Computed values

| Compound | Symmetry | Case | Method | Remark | Result |
|---|---|---|---|---|---|
| In7GaPAs7 | P1 | neutral In vacancy (site 3 of 7), 32-atom cell | DFT-r2SCAN | doubtful | total magnetization of the cell 0.929 μB |
| cubic La2O3 | - | strontium substituting for lanthanum (SrLa) (site 1 of 2), 1/16 substitution | DFT-r2SCAN | doubtful | total magnetization of the cell 0.542 μB; largest single-site spin moment (m_max) 0.048 μB |
| CaSnN2 | R-3m | neutral tin vacancy (VSn), 28-atom supercell | PBEsol+SOC | - | total magnetization of the cell 4 μB; largest single-site spin moment (m_max) 0.377 μB; maximum absolute site-resolved orbital moment m_orb 0.000 μB |
| NaFe2BiO6 | R3 | neutral Fe vacancy (site 1 of 2), 40-atom cell | DFT-r2SCAN | - | total magnetization of the cell 24 μB; largest single-site spin moment (m_max) 3.437 μB |
| PtV2Te6 | - | arsenic substituting for tellurium (As_Te) (next to 1 Pt and 2 V) in a sheet, 1/18 substitution | DFT-PBEsol | doubtful | total magnetization of the cell 2.323 μB |
| rutile SnO2 | P42/mnm | lutetium substituting for tin (LuSn), 1/8 substitution | r2SCAN+D3(BJ)-ATM | doubtful: the moment doesn't fit the electron count, so bands are partly filled on this k-mesh | total magnetization of the cell 0.656 μB; largest single-site spin moment (m_max) 0.099 μB |
| NaNpCO5 | Pmn21 | neutral oxygen vacancy (VO) (site 4 of 4), 32-atom supercell | LDA+U | - | total magnetization of the cell 8 μB; largest single-site spin moment (m_max) 1.538 μB |
| zinc-blende AlSb | - | vanadium substituting for aluminum, 1/16 substitution | DFT-PBEsol | - | total magnetization of the cell 2.001 μB; largest single-site spin moment (m_max) 1.966 μB |
| NaAgCl6 | P-1 | neutral chlorine vacancy (VCl) (3-fold site), 32-atom supercell | rVV10 | - | total magnetization of the cell 1 μB; largest single-site spin moment (m_max) 0.300 μB |
| AgSe2O5 | P-1 | neutral oxygen vacancy (VO) (site 5 of 5), 32-atom supercell | PBEsol+D3(BJ) | - | total magnetization of the cell 0.001 μB; largest single-site spin moment (m_max) 0.006 μB |
| InAl3As3Sb | Pm | neutral arsenic vacancy (VAs) (next to 4 Al), 32-atom supercell | r2SCAN+D3(BJ) | - | total magnetization of the cell 0.999 μB; largest single-site spin moment (m_max) 0.134 μB |
| Tl2SeBr6 | I4/m | neutral antisite selenium on the bromine sublattice (SeBr) (site 1 of 2), 36-atom supercell | DFT-HSE06 | - | total magnetization of the cell 1 μB |
| MnAt2 | C2/m | neutral interstitial lithium atom (Li_i), 36-atom supercell | optB88-vdW | doubtful | total magnetization of the cell 0.007 μB; largest single-site spin moment (m_max) 4.236 μB |
| ε-FeSi | P213 | tin substituting for iron (SnFe), 12.5% Sn substitution | AK13 | - | total magnetization of the cell 2.05 μB; largest single-site spin moment (m_max) 0.483 μB |
| kesterite-type Cu2ZnSnSe4 | - | niobium substituting for copper (NbCu) (site 1 of 2), 1/10 substitution | DFT-r2SCAN | doubtful: the moment doesn't fit the electron count, so bands are partly filled on this k-mesh | total magnetization of the cell 0.951 μB; largest single-site spin moment (m_max) 0.826 μB |
| Rb2LiCoCl6 | P-3m1 | neutral chlorine vacancy (VCl), 30-atom supercell | DFT-HSE06 | - | total magnetization of the cell 9 μB; largest single-site spin moment (m_max) 2.985 μB |